- Ir in place of one Si atom 0.4 Å below the Si-terminated NbSi2(10-12) surface: rev-vdW-DF2 vertical position of Ir above the clean surface's outermost atoms -0.28 angstrom, displacement Δr of Ir from its nominal lattice site 0.24 angstrom, distance between Ir and the closest Si atom 2.48 angstrom, distance between Ir and the closest Nb atom 2.63 angstrom, QTAIM charge of Ir -1.14 e, largest shift in a host atom's position 0.61 angstrom